First-principles data

| crystal | symmetry | system | functional | density of states within about 0.2 eV of the Fermi level [states/eV per atom] |
|---|---|---|---|---|
| VHf2TaSi4 | Pmmm, #47 | 12 GPa | r2SCAN+rVV10 | 0.416 |